Simulation summary

1. BeO (P6_3mc), wurtzite structure, in tension along [2-1-10], other stresses relaxed: DFT-r2SCAN (remark: past the first instability in r2SCAN) shortest Be–O bond length at peak stress among bonds present in the unstrained crystal 1.6 angstrom, largest separation of initially neighbouring beryllium and oxygen atoms at the highest stress reached 1.90 angstrom